| Compound | System | Method | Remark | Result |
|---|---|---|---|---|
| non-crystalline In-Ga oxide of metal composition In:Ga = 1:5 | O atom (bonded to 1 In and 2 Ga; 3.16 Å from the defect) at an O vacancy (charge 0; the missing O was bonded to 1 In and 2 Ga; nearest metals In at 1.4 Å, Ga at 1.5 Å, Ga at 2.5 Å, In at 3.4 Å and Ga at 3.6 Å) | LAK on r2SCAN geometries | such values missed their lab check; a learned potential made the glass | quadrupole coupling C_Q of ¹⁷O 5.67 MHz |
| amorphous multicomponent oxide with In, Ga and Zn cations in a mole ratio of 1:2:1 | O atom (bonded to 2 Ga and 2 Zn; 3.07 Å from the defect) at an O vacancy holding two H (charge +2; as one H on metal and a hydroxyl; the missing O was bonded to 2 Ga and 1 Zn; nearest metals Ga at 1.6 Å, Zn at 2.7 Å, Ga at 2.8 Å, Ga at 2.8 Å and Ga at 3.1 Å) | r2SCAN meta-GGA | such values missed their lab check; a learned potential made the glass | quadrupole coupling C_Q of ¹⁷O 4.11 MHz; field-gradient asymmetry η 0.62 |
| non-crystalline In-Zn oxide of metal composition In:Zn = 2:1 | O atom (bonded to 4 In; 2.95 Å from the defect) at interstitial H (charge -1; as H on metal; nearest metals In at 1.8 Å, In at 1.9 Å, Zn at 2.6 Å, In at 3.2 Å and Zn at 3.5 Å) | HSE06 on r2SCAN geometries | such values missed their lab check; a learned potential made the glass; usually not the lowest form at this charge | quadrupole coupling C_Q of ¹⁷O 1.53 MHz |
| amorphous multicomponent oxide with In, Ga and Zn cations in a mole ratio of 1:3:2 | O atom (bonded to 1 In and 2 Ga; to 2 In and 2 Ga without the defect; 2.58 Å from the defect) at an O vacancy (charge +2; the missing O was bonded to 1 In, 2 Ga and 1 Zn; nearest metals In at 2.0 Å, Ga at 2.3 Å, Zn at 2.4 Å, Ga at 2.4 Å and In at 2.7 Å) | r2SCAN meta-GGA | such values missed their lab check; a learned potential made the glass; includes a lasting rearrangement of the glass | quadrupole coupling C_Q of ¹⁷O -3.60 MHz; field-gradient asymmetry η 0.85 |